We ran r²SCAN on an O atom (bonded to 1 Ga and 2 Zn; to 1 In, 1 Ga and 2 Zn without the defect; 3.37 Å from the defect) at an O vacancy (charge 0; the missing O was bonded to 3 In and 1 Zn; nearest metals In at 1.7 Å, Zn at 1.8 Å, In at 2.1 Å, In at 2.6 Å and Zn at 3.5 Å) in a-In–Ga–Zn–O with cation ratio In:Ga:Zn = 2:1:2 (remark: not checked against measurements; a learned potential made the glass; with the core hole its sign may differ) and found that its O 1s XPS binding energy shift (initial-state approximation) referenced to the mean of all O sites in the defect-free film is 0.34 eV and its ΔE$_B$(O 1s, initial state) with respect to the same site in the defect-free cell is -0.08 eV.
We ran r²SCAN on an O atom (bonded to 2 Ga and 1 Zn; 3.66 Å from the defect) at interstitial H (charge +1; as a hydroxyl; nearest metals Ga at 2.4 Å, Ga at 2.5 Å, In at 2.6 Å, Ga at 2.7 Å and In at 3.0 Å) in a-In–Ga–Zn–O with cation ratio In:Ga:Zn = 1:2:1 (remark: not checked against measurements; a learned potential made the glass; without the cell's charged background, about 0.2 eV higher per unit of positive charge; with the core hole its sign may differ) and found that its O 1s XPS binding energy shift (initial-state approximation) referenced to the mean of all O sites in the defect-free film is 0.12 eV and its ΔE$_B$(O 1s, initial state) with respect to the same site in the defect-free cell is 0.12 eV.
We ran r²SCAN on an O atom (bonded to 2 In and 2 Zn; 2.89 Å from the defect) at interstitial H (charge -1; as a hydroxyl; nearest metals Zn at 2.1 Å, Zn at 2.4 Å, In at 2.7 Å, In at 2.8 Å and In at 2.9 Å) in amorphous In-Zn mixed oxide with a molar In-to-Zn ratio of 2:1 (remark: not checked against measurements; a learned potential made the glass; it may ionize in a larger cell; metals trap two of the electrons, and in HSE06 such forms are almost never as stable as charge +1; without the cell's charged background, about 0.2 eV higher per unit of positive charge; with the core hole its sign may differ) and found that its O 1s XPS binding energy shift (initial-state approximation) referenced to the mean of all O sites in the defect-free film is 0.05 eV and its ΔE$_B$(O 1s, initial state) with respect to the same site in the defect-free cell is -0.01 eV.
We ran r²SCAN on an O atom (bonded to 3 Ga; 3.08 Å from the defect) at an O vacancy holding one H (charge -1; as H on metal; the missing O was bonded to 4 Ga; nearest metals Ga at 1.4 Å, Ga at 1.8 Å, Ga at 2.3 Å, Ga at 2.5 Å and Ga at 3.3 Å) in amorphous In-Ga mixed oxide with a molar In-to-Ga ratio of 1:5 (remark: not checked against measurements; a learned potential made the glass; it may ionize in a larger cell; metals trap two of the electrons, and in HSE06 such forms are almost never as stable as charge +1; without the cell's charged background, about 0.2 eV higher per unit of positive charge; with the core hole its sign may differ) and found that its O 1s XPS binding energy shift (initial-state approximation) referenced to the mean of all O sites in the defect-free film is 0.23 eV and its ΔE$_B$(O 1s, initial state) with respect to the same site in the defect-free cell is -0.32 eV.
When an O atom (bonded to 2 In and 1 Ga; 2.69 Å from the defect) at interstitial H (charge -1; as H on metal; nearest metals In at 1.8 Å, In at 3.0 Å, Ga at 3.1 Å, Ga at 3.2 Å and Ga at 3.2 Å) in a-In–Ga–Zn–O with cation ratio In:Ga:Zn = 1:4:1 is calculated with r²SCAN (remark: not checked against measurements; a learned potential made the glass; usually not the lowest form at this charge; includes a lasting rearrangement of the glass; without the cell's charged background, about 0.2 eV higher per unit of positive charge; with the core hole its sign may differ), the O 1s XPS binding energy shift (initial-state approximation) referenced to the mean of all O sites in the defect-free film is -0.22 eV and the ΔE$_B$(O 1s, initial state) with respect to the same site in the defect-free cell is -0.34 eV.
We ran r²SCAN on an O atom (bonded to 3 In and 1 Zn; 2.70 Å from the defect) at an O vacancy with one H 2.5 Å away (charge -1; as H on metal; the missing O was bonded to 4 In; the metals nearest to the vacant site are In at 1.9 Å, In at 2.0 Å, In at 2.5 Å, In at 2.7 Å and Ga at 3.6 Å) in amorphous InGaZnO4 of low density (5.53 g/cm³) (remark: not checked against measurements; a learned potential made the glass; metals trap two of the electrons, and in HSE06 such forms are almost never as stable as charge +1; includes a lasting rearrangement of the glass; without the cell's charged background, about 0.2 eV higher per unit of positive charge; with the core hole its sign may differ) and found that its O 1s XPS binding energy shift (initial-state approximation) referenced to the mean of all O sites in the defect-free film is -0.18 eV and its ΔE$_B$(O 1s, initial state) with respect to the same site in the defect-free cell is -0.18 eV.
We ran r²SCAN on an O atom (bonded to 2 In and 1 Ga; 3.56 Å from the defect) at interstitial H (charge -1; as H on metal; nearest metals In at 1.8 Å, In at 2.0 Å, In at 3.0 Å, In at 3.4 Å and Ga at 3.5 Å) in amorphous In-Ga oxide (In:Ga = 2:1) (remark: not checked against measurements; a learned potential made the glass; usually not the lowest form at this charge; includes a lasting rearrangement of the glass; without the cell's charged background, about 0.2 eV higher per unit of positive charge; with the core hole its sign may differ) and found that its O 1s XPS binding energy shift (initial-state approximation) referenced to the mean of all O sites in the defect-free film is -0.31 eV and its ΔE$_B$(O 1s, initial state) with respect to the same site in the defect-free cell is -0.11 eV.
We ran r²SCAN on an O atom (bonded to 4 In; 3.22 Å from the defect) at an O vacancy (charge +2; the missing O was bonded to 3 In; nearest metals In at 2.3 Å, In at 2.5 Å, In at 3.2 Å, In at 3.6 Å and In at 3.7 Å) in amorphous In-Zn mixed oxide with a molar In-to-Zn ratio of 5:1 (remark: not checked against measurements; a learned potential made the glass; includes a lasting rearrangement of the glass; without the cell's charged background, about 0.2 eV higher per unit of positive charge; with the core hole its sign may differ) and found that its O 1s XPS binding energy shift (initial-state approximation) referenced to the mean of all O sites in the defect-free film is -0.21 eV and its ΔE$_B$(O 1s, initial state) with respect to the same site in the defect-free cell is 0.01 eV.
We ran r²SCAN on an O atom (bonded to 1 In and 2 Ga; 2.17 Å from the defect) at interstitial H (charge +1; as a hydroxyl; nearest metals Zn at 2.4 Å, In at 2.5 Å, Zn at 2.6 Å, Ga at 2.8 Å and Zn at 3.5 Å) in a-In–Ga–Zn–O with cation ratio In:Ga:Zn = 1:3:2 (remark: not checked against measurements; a learned potential made the glass; without the cell's charged background, about 0.2 eV higher per unit of positive charge; with the core hole its sign may differ) and found that its O 1s XPS binding energy shift (initial-state approximation) referenced to the mean of all O sites in the defect-free film is 0.14 eV and its ΔE$_B$(O 1s, initial state) with respect to the same site in the defect-free cell is 0.31 eV.
We ran r²SCAN on an O atom (bonded to 1 In and 2 Ga; 3.99 Å from the defect) at interstitial H (charge -1; as a hydroxyl; nearest metals Ga at 2.4 Å, Ga at 2.6 Å, In at 2.7 Å, Ga at 2.9 Å and In at 2.9 Å) in amorphous In-Ga mixed oxide with a molar In-to-Ga ratio of 1:2 (remark: not checked against measurements; a learned potential made the glass; metals trap two of the electrons, and in HSE06 such forms are almost never as stable as charge +1; includes a lasting rearrangement of the glass; without the cell's charged background, about 0.2 eV higher per unit of positive charge; with the core hole its sign may differ) and found that its O 1s XPS binding energy shift (initial-state approximation) referenced to the mean of all O sites in the defect-free film is 0.37 eV and its ΔE$_B$(O 1s, initial state) with respect to the same site in the defect-free cell is 0.07 eV.
When an O atom (bonded to 2 Ga and 2 Zn; 3.90 Å from the defect) at an O vacancy holding one H (charge +1; as H on metal; the missing O was bonded to 1 Ga and 2 Zn; nearest metals Ga at 1.8 Å, Zn at 1.9 Å, Zn at 2.6 Å, Zn at 3.4 Å and Ga at 3.4 Å) in amorphous Ga-Zn oxide (Ga:Zn = 1:2) is calculated with r²SCAN (remark: not checked against measurements; a learned potential made the glass; without the cell's charged background, about 0.2 eV higher per unit of positive charge; with the core hole its sign may differ), the O 1s XPS binding energy shift (initial-state approximation) referenced to the mean of all O sites in the defect-free film is 0.32 eV and the ΔE$_B$(O 1s, initial state) with respect to the same site in the defect-free cell is -0.02 eV.
We ran r²SCAN on an O atom (neighbours Ga at 1.81 Å (which has 4 O), Zn at 1.95 Å (4 O), Zn at 1.95 Å (4 O); 3.18 Å from the defect) at an O vacancy holding one H (charge +1; as H on metal; the missing O was bonded to 1 Ga and 3 Zn; nearest metals Zn at 1.7 Å, Zn at 2.1 Å, Zn at 2.2 Å, Ga at 3.0 Å and Zn at 3.4 Å) in amorphous Ga-Zn oxide (Ga:Zn = 1:5) (remark: not checked against measurements; a learned potential made the glass; without the cell's charged background, about 0.2 eV higher per unit of positive charge; with the core hole its sign may differ) and found that its O 1s XPS binding energy shift (initial-state approximation) referenced to the mean of all O sites in the defect-free film is -0.44 eV and its ΔE$_B$(O 1s, initial state) with respect to the same site in the defect-free cell is -0.78 eV.
When an O atom (bonded to 2 Ga and 1 Zn; 2.57 Å from the defect) at an O vacancy holding one H (charge +1; as H on metal; the missing O was bonded to 1 In and 2 Ga; nearest metals Ga at 1.6 Å, In at 2.5 Å, Ga at 2.8 Å, Ga at 2.8 Å and In at 3.2 Å) in a-In–Ga–Zn–O with cation ratio In:Ga:Zn = 2:3:1 is calculated with r²SCAN (remark: not checked against measurements; a learned potential made the glass; includes a lasting rearrangement of the glass; without the cell's charged background, about 0.2 eV higher per unit of positive charge; with the core hole its sign may differ), the O 1s XPS binding energy shift (initial-state approximation) referenced to the mean of all O sites in the defect-free film is 0.51 eV and the ΔE$_B$(O 1s, initial state) with respect to the same site in the defect-free cell is -0.21 eV.
We ran r²SCAN on an O atom (bonded to 1 In and 2 Ga; 2.79 Å from the defect) at interstitial H (charge -1; as H on metal; nearest metals Ga at 1.6 Å, Zn at 1.8 Å, Ga at 2.9 Å, Ga at 3.2 Å and In at 3.4 Å) in a-In–Ga–Zn–O with cation ratio In:Ga:Zn = 3:2:1 (remark: not checked against measurements; a learned potential made the glass; usually not the lowest form at this charge; without the cell's charged background, about 0.2 eV higher per unit of positive charge; with the core hole its sign may differ) and found that its O 1s XPS binding energy shift (initial-state approximation) referenced to the mean of all O sites in the defect-free film is 0.29 eV and its ΔE$_B$(O 1s, initial state) with respect to the same site in the defect-free cell is -0.24 eV.
We ran r²SCAN on an O atom (bonded to 3 In; 3.22 Å from the defect) at an O vacancy holding one H (charge +1; as H on metal; the missing O was bonded to 3 In and 1 Zn; nearest metals Zn at 1.8 Å, In at 2.2 Å, In at 2.3 Å, In at 2.8 Å and In at 2.9 Å) in amorphous In-Zn oxide (In:Zn = 1:1) (remark: not checked against measurements; a learned potential made the glass; without the cell's charged background, about 0.2 eV higher per unit of positive charge; with the core hole its sign may differ) and found that its O 1s XPS binding energy shift (initial-state approximation) referenced to the mean of all O sites in the defect-free film is -0.17 eV and its ΔE$_B$(O 1s, initial state) with respect to the same site in the defect-free cell is 0.07 eV.
We ran r²SCAN on an O atom (neighbours Zn at 1.95 Å (which has 4 O), In at 2.12 Å (4 O), In at 2.15 Å (4 O), Zn at 2.26 Å (4 O); 2.56 Å from the defect) at an O vacancy (charge 0; the missing O was bonded to 1 In, 1 Ga and 2 Zn; nearest metals Ga at 1.6 Å, Zn at 1.7 Å, In at 2.1 Å, Zn at 2.6 Å and Ga at 3.3 Å) in a-In–Ga–Zn–O with cation ratio In:Ga:Zn = 1:1:4 (remark: not checked against measurements; a learned potential made the glass; with the core hole its sign may differ) and found that its O 1s XPS binding energy shift (initial-state approximation) referenced to the mean of all O sites in the defect-free film is 1.08 eV and its ΔE$_B$(O 1s, initial state) with respect to the same site in the defect-free cell is 0.29 eV.